DFT results

formula  symmetry  case  theory  remark  result
ZrTi3Se12  Cm  -1% uniaxial strain along [100]  GFN1-xTB (tight binding)  doubtful  E(ε) − E(0) 1.704 meV atom⁻¹; stress along the uniaxial loading direction (positive for tension) -2.794 GPa
α-Mg2O7V2  -  uniaxial strain ε = -2% along [010]  r2SCAN+D3(BJ)-ATM  -  E(ε) − E(0) 2.118 meV atom⁻¹; stress along the uniaxial loading direction (positive for tension) -2.905 GPa
ordered Mo0.5W0.5O3  P4mm, no. 99  uniaxial strain ε = -1.6% along [110]  SevenNet-l3i5 (machine-learned potential)  -  E(ε) − E(0) 5.054 meV atom⁻¹; stress along the uniaxial loading direction (positive for tension) -6.930 GPa
Ba2Sr4N3H3  C2/m  +1.5% biaxial strain in the (010) plane  PET-MAD-S 1.6 (machine-learned potential)  -  E(ε) − E(0) 2.134 meV atom⁻¹; mean in-plane normal stress in the tension-positive convention 1.079 GPa
BaPbTi2O6  Amm2  +0.8% uniaxial strain along [010]  PET-OMAD-S (machine-learned potential)  -  E(ε) − E(0) 0.502 meV atom⁻¹; stress along the uniaxial loading direction (positive for tension) 1.569 GPa
O2V  Cmcm, no. 63  +2.25% (001) biaxial strain, out-of-plane dimension fixed  PET-OMat-S (machine-learned potential)  -  E(ε) − E(0) 9.645 meV atom⁻¹; mean in-plane normal stress in the tension-positive convention 5.292 GPa
Cu2InY2  P4/mbm, no. 127  uniaxial strain ε = +2.4% along [110]  r2SCAN  doubtful  E(ε) − E(0) 2.862 meV atom⁻¹
Al2Co3  P4/mmm, no. 123  +1.5% isotropic strain within the (001) plane  PBEsol  -  E(ε) − E(0) 3.191 meV atom⁻¹; mean in-plane normal stress in the tension-positive convention 2.990 GPa
BSb2Sc4  I4/mmm, no. 139  -1% isotropic strain within the (100) plane  SevenNet-0 (machine-learned potential)  -  E(ε) − E(0) 2.225 meV atom⁻¹; mean in-plane normal stress in the tension-positive convention -1.664 GPa
TiZr3S4Se4  P3m1  +0.5% uniaxial strain along [1-100]  rev-vdW-DF2  -  E(ε) − E(0) 0.177 meV atom⁻¹; stress along the uniaxial loading direction (positive for tension) 0.577 GPa
CuNi5  P-6m2, no. 187  +1.5% (0001) biaxial strain, out-of-plane dimension fixed  SevenNet-l3i5 (machine-learned potential)  -  E(ε) − E(0) 6.287 meV atom⁻¹; mean in-plane normal stress in the tension-positive convention 5.920 GPa
TiNi2Al  Fm-3m  +1.6% biaxial strain in the (001) plane  MEAM (force field)  -  E(ε) − E(0) 1.055 meV atom⁻¹; mean in-plane normal stress in the tension-positive convention 0.917 GPa
CaFO  C2/m, no. 12  +1.2% isotropic strain within the (001) plane  PBEsol+D3(BJ)-ATM  -  E(ε) − E(0) 1.642 meV atom⁻¹; mean in-plane normal stress in the tension-positive convention 1.709 GPa
C2Lu2N4O  C2/c, no. 15  -1.5% isotropic strain within the (001) plane  r2SCAN  -  E(ε) − E(0) 4.576 meV atom⁻¹; mean in-plane normal stress in the tension-positive convention -3.809 GPa
ordered In0.5Ga0.5P  P3m1, no. 156  -1.5% isotropic strain within the (0001) plane  GFN1-xTB (tight binding)  -  E(ε) − E(0) 4.945 meV atom⁻¹; mean in-plane normal stress in the tension-positive convention -2.215 GPa
ScPd2Ga4  R-3m  +2% uniaxial strain along [11-20]  PET-OMAD-S (machine-learned potential)  -  E(ε) − E(0) 1.891 meV atom⁻¹; stress along the uniaxial loading direction (positive for tension) 1.907 GPa
Ag5F4I  I4/m, no. 87  +2.25% (001) biaxial strain, out-of-plane dimension fixed  r2SCAN  -  E(ε) − E(0) 6.967 meV atom⁻¹; mean in-plane normal stress in the tension-positive convention 3.116 GPa
C7H8S  P21  +1.2% biaxial strain in the (010) plane  rVV10  -  E(ε) − E(0) 0.074 meV atom⁻¹; mean in-plane normal stress in the tension-positive convention 0.090 GPa
PtRhCo8  P4/m  +3% biaxial strain in the (001) plane  SevenNet-l3i5 (machine-learned potential)  -  E(ε) − E(0) 6.018 meV atom⁻¹; mean in-plane normal stress in the tension-positive convention 2.306 GPa
ordered Sr0.5Ca0.5Cu2O2  I-4m2, no. 119  strained +2.25% in shear between [100] and [001]  PET-OMAD-S (machine-learned potential)  -  E(ε) − E(0) -0.092 meV atom⁻¹; τ 0.472 GPa
BiCsHIn  P3m1, no. 156  +2% isotropic strain within the (0001) plane  r2SCAN  -  E(ε) − E(0) 4.142 meV atom⁻¹; mean in-plane normal stress in the tension-positive convention 1.027 GPa
Cl6Mg2Pb  P-31m, no. 162  +1.5% isotropic strain within the (0001) plane  r2SCAN  -  E(ε) − E(0) 2.012 meV atom⁻¹; mean in-plane normal stress in the tension-positive convention 0.944 GPa
Cu4Al  R-3m  +5.4% shear strain between [0001] and [11-20]  EAM (force field)  -  E(ε) − E(0) 5.583 meV atom⁻¹; τ 2.659 GPa
CoNiPtSi3  Pmm2, no. 25  +0.5% isotropic strain within the (100) plane  PET-OMat-S (machine-learned potential)  doubtful: it relaxed to a cell whose proportions differ from the given one's by over 8%  E(ε) − E(0) 0.039 meV atom⁻¹; mean in-plane normal stress in the tension-positive convention 0.131 GPa